{"compound": "amorphous HfO2 with an OH coverage of 6.7 nm⁻²", "system": "etch step *Hf + *OH + HF(g) + H2O(g) → *Hf-F + H2O(g) + H2O(g) (HF turning OH into H2O, with H2O as the proton's relay), 1.19 nm² surface cell", "method": "RPBE//r2SCAN+rVV10", "remark": "not checked against measurements; one patch of a glass that a learned potential made", "initial-state coadsorption energy E_coads for both molecules (negative values indicate binding) [eV]": -0.75, "ΔEr from isolated reactants to desorbed products [eV]": -0.64, "reaction energy from the separated reactants to the separated products, at the best site found [eV]": -0.80, "energy change from the separated reactants to the products as adsorbed, desorption not included [eV]": -0.71}
{"compound": "single gas-phase pair of neutral S and Ar atoms", "system": "for the lowest-energy unrestricted determinant found", "method": "scalar-relativistic r2SCAN", "number of excess majority-spin electrons at a distance of 0.45 Å": 0.00, "number of excess majority-spin electrons at a distance of 0.5 Å": 0.00, "number of excess majority-spin electrons at a distance of 0.6 Å": 0.00, "number of excess majority-spin electrons at a distance of 0.7 Å": 4, "number of excess majority-spin electrons at a distance of 0.8 Å": 4, "number of excess majority-spin electrons at a distance of 0.9 Å": 0.00}
{"compound": "Ru (0001), bare", "system": "reaction Ru(C6H6)(chd) → C12H13Ru* + H* (by C-H scission; Ru(C6H6)(chd) = (benzene)(1,3-cyclohexadiene)ruthenium) at a full inhibitor layer of bis(dimethylamino)dimethylsilane (bound by SiMe2(NMe2)2 → SiC6H17N2* + ½ H2; 1.9 per nm²), less one molecule per cell,, 1.57 nm² supercell", "method": "rev-vdW-DF2//r2SCAN+rVV10", "remark": "not checked against measurements; a higher saddle may lie on the way", "transition-state energy relative to the separated reactants [eV]": -1.43, "Ea from the adsorbed state [eV]": 0.20, "shift of the transition-state energy by the inhibitor, inhibited less uninhibited surface, each at its best site [eV]": 1.19}
{"compound": "one added water molecule (whole or as two hydroxyls) in amorphous In-Zn oxide (In:Zn = 1:3)", "system": "at a site beside a void where it rests at charge 0 as two hydroxyls, with O bonded to Zn at 2.00 Å, Zn at 2.20 Å, In at 2.30 Å, and O bonded to Zn at 2.04 Å, Zn at 2.15 Å, Zn at 2.19 Å, Fermi level at the conduction band minimum, against water vapour", "method": "HISS", "remark": "a learned potential made the glass; not checked against measurements, and a related check on crystals missed; without dispersion; one site in one model", "formation energy in charge state 0 [eV]": -1.04}
{"compound": "layer-ordered La-substituted AlN (layered hexagonal, no buckling allowed, 8.33 cation% La in total, all in alternate basal planes)", "system": "no external stress, supercell composition Al44La4N48", "method": "LDA", "remark": "not checked against measurements", "a lattice parameter [Å]": 3.389, "cell parameter c [Å]": 4.193}
{"compound": "SiH2OCH(CH3)2(ads) → CH3CH(CH3)O(ads) + SiH2(ads) on C49-TiSi2(021) (Si termination, a < c < b)", "method": "harmonic transition-state theory on optB88-vdW//rev-vdW-DF2", "remark": "the same calculation in rev-vdW-DF2 missed its lab check on barriers", "log10(kf/s⁻¹) at 200 °C": 8.8, "log10(kf/s⁻¹) at 300 °C": 9.5, "log10(kf/s⁻¹) at 400 °C": 9.9, "log10 of the backward rate constant in site⁻¹ s⁻¹ at 300 °C and unit coverages": 6.6}
{"compound": "low-density a-InGaZnO4 (ρ = 5.53 g/cm³)", "system": "H atom (neighbours Zn at 1.60 Å (which has 2 O), In at 2.01 Å (5 O); nearest O at 2.81 and 2.82 Å) at an O vacancy holding one H (charge 0; as H on metal; the missing O was bonded to 2 In, 1 Ga and 1 Zn; nearest metals Zn at 1.6 Å, In at 2.1 Å, In at 2.7 Å, Ga at 3.2 Å and Zn at 3.5 Å)", "method": "HSE06 on r2SCAN geometries", "remark": "a learned potential made the glass; this form is never the stable one in HSE06", "s contribution to the local spin moment in the PAW sphere [electrons]": 0.049}
{"compound": "YBr2⁺ + Br dissociation pathway of isolated YBr3⁺", "method": "ωB97M-V//ωB97X-D3(BJ)", "remark": "not checked against measurements", "D(0 K) [eV]": 1.28}